Compound & Symmetry & Method & Remark & Energy of mixing from Co2HfSi2 and Co2HfGe2 in the I4/mmm structure [meV/atom] \\
\hline
Co₂HfSiGe & Cmcm, no. 63 & HISS+SOC & doubtful: it includes the strain energy of another functional's geometry & 0.382 \\